First-principles data

aqueous cleavage of the Ga-O bond of Ga(OH)2(H2O)-OZn(OH)(H2O)2 (a cluster model of an oxide of In, Ga, Zn or Sn, such as IGZO or ITO) by OH⁻, hydrolysis reaction, 3 additional explicit waters, etchant concentration 1 mol/L by ωB97M-V/C-PCM//B3LYP-D4 (remark: this method missed its lab check; the metal has fewer neighbors than in many solids, so may react far more easily than its film; the metal may hold too few waters; ωB97M-V's barriers on metals are below measured ones; forms with a further bridge, which can be much lower, were left out) => Gibbs energy barrier at 25 °C (largest rise from the reactants or any minimum reached first) 26.7 kJ/mol, log10 of the Eyring rate per bond in s⁻¹ (25 °C, 1 mol/L of etchant) 8.1
indium gallium oxide (amorphous, 1 In per 5 Ga), Ga atom (bonded to 4 O; 3.97 Å from the defect) at an O vacancy (charge +2; the missing O was bonded to 1 In and 2 Ga; nearest metals Ga at 2.5 Å, In at 2.7 Å, In at 3.4 Å, Ga at 3.6 Å and Ga at 3.7 Å) by LAK on r²SCAN geometries (remark: such values missed their lab check; a learned potential made the glass; includes a lasting rearrangement of the glass) => quadrupole coupling C_Q of ⁷¹Ga 8.4 MHz
gaseous nitrogen (N2), N atom (bonded to N; one of 2 alike), in the isolated-molecule limit by all-electron r²SCAN ΔSCF on r²SCAN+rVV10 geometries => core-level N 1s binding-energy shift (relative to N bonded to 3 H in gaseous NH3) 4.34 eV
F-43m phase of GaP with Si-for-P substitution at 6.25% of the P positions (doping level 1.5×10²¹ cm⁻³), without spin-orbit coupling, periodic arrangement of neutral dopant atoms, undoped bulk r2SCAN cell dimensions by LAK on r²SCAN geometries (remark: not checked against measurements) => spectral weight kept by the unfolded band (at the Fermi surface) 67 %, share of the band on Si (at the Fermi surface) 11 %, share of the band on the replaced atom before doping (at the Fermi surface) 4.5 %
NH3-assisted water attack on BF2–OSi(OH)3 with B–O bond rupture in the aqueous phase (molecular model of borosilicate glass), extra explicit waters: 3, etchant: 1 M, mechanism: associative by PBE0-D3(BJ)/SMD//B3LYP-D4 (remark: this method missed its lab check; no saddle was found, so a constrained structure stands in for it; in ωB97M-V/SMD it lies below a neighboring minimum, so is no barrier from that side) => Gibbs energy of the first transition state relative to the separated reactants (B-O forms and 2 H transfers, 25 °C) 0.9 kJ/mol
Nb (columbium) (Im-3m, No. 229), Ca_Nb defect by RPBE on r²SCAN geometries (remark: not checked against measurements) => solution energy (against bulk Ca) 2.62 eV
a bilayer of PtSSe (S-Pt-Se from the bottom) on ZrS2 in AbC BaC stacking, sites lettered from the bottom, anions in capitals, strained to a common lattice by optB86b-vdW (remark: not checked against measurements; sensitive to the choice of valence shells) => energy relative to AbC AcB stacking 8.08 meV per unit cell, interlayer spacing between the facing atomic planes 2.915 Å
ordered Hf0.5Zr0.5O2 (Pc, No. 7), N_O-Y_Zr pair, polar orthorhombic phase, Hf and Zr in alternate (001) planes, charge +3, spin 1/2, on the O site with 1 Hf and 2 Zr at a mean 2.11 Å, about C1 symmetry, nucleus: O with 2 Hf at 2.06 to 2.36 Å and 2 Zr at 2.16 to 2.22 Å, 3.5 Å from the atom with the most spin by r²SCAN on HSE06 geometries (remark: in a test radical the isotropic part was over 25% off the all-electron value) => isotropic ¹⁷O hyperfine coupling a -3.52 MHz, axial ¹⁷O hyperfine coupling b (A∥ = a + 2b) -1.75 MHz
a-SiO2 with 4.1 F atoms/nm², etch step (*O)SiF3 + HF(g) + HF(g) → *OH + HF(g) + SiF4(g) (HF breaking the last Si-O back bond, with a second HF as the proton's relay; once the site has reacted with 2 HF), surface Si with pre-reaction bonds to F of 1.56, 1.57 and 1.57 Å and to O of 1.60 Å, of which the 1.60 Å one breaks, lateral cell area 1.45 nm² by HSE06-D3(BJ)//r²SCAN+rVV10 (remark: r2SCAN+rVV10 missed its lab check on barriers; one patch of a glass that a learned potential made; one site of one small amorphous model; the surface is metastable, as it has a lower form) => activation barrier (from the adsorbed state) 1.37 eV, transition-state energy (relative to the separated reactants) 0.43 eV, reverse barrier (from the adsorbed products) 0.89 eV
polar Pca2₁ phase of HfO2 with 6.25 cat.% Sc and compensating vacancies on 1.56% of O sites, (111) epitaxial film, 0% biaxial strain, alloy modeled by one Hf30Sc2O63 SQS, polarization reversal of 32 formula units along the lowest path found without constraints by DFT-PBEsol (remark: not checked against measurements) => switching barrier 39.7 meV per formula unit
4H-SiC (P63mc), Be on Si's site next to Cl on C's site, on the hexagonal site of C and the quasi-cubic site of Si, net spin 1 μB at charge 0 and 0 μB at charge -1 by DD-r²SCAN (remark: depends on the cell's size; such barriers missed their lab check, and real ones can be far lower) => classical capture barrier from the configuration-coordinate curves (electron capture at charge 0) 0.00 eV, Marcus capture barrier (electron capture at charge 0) 0.00 eV
unmodified ZrO2(-111) in the monoclinic phase, ordered monolayer of the phosphonic acid C12H24F3O3P (R-PO(OH)2 → RPO3H* + H*, R = 12,12,12-trifluorododecyl, H* on a surface anion), areal density 4.51 nm⁻², 2-molecule supercell by optB88-vdW on rev-vdW-DF2 geometries (remark: this kind of calculation missed its lab check; such changes were mostly too negative; a proton has passed between the heads, so the equation gives their average form) => change in work function on coating (the step in the vacuum level, with no band bending) 0.80 eV